Computed values

Calculations on a Sb_Te center (site 3 of 3) in trigonal Pb5CdSe3Te3 in P3m1 (1 in 12) with optB88-vdW (remark: doubtful: it includes the strain energy of another functional's geometry) yield a ΔE_sub of 1.44 eV.

Calculations on a Se_S center (3-fold site) in rhombohedral Mo3S4 in R-3 (1 in 16) with vdW-DF-C09 (remark: doubtful: it includes the strain energy of another functional's geometry) yield a ΔE_sub of 0.67 eV.

Calculations on a Tl_In center in cubic InSnBi in F-43m (1 in 8) with SG4 (remark: doubtful: it includes the strain energy of another functional's geometry) yield a ΔE_sub of -0.11 eV.

With MACE-MPA-0 (machine-learned potential), we obtain for Sn substituting for Al in BeAl2SiN4 in I-42m (1 in 16) a ΔE_sub of 4.95 eV.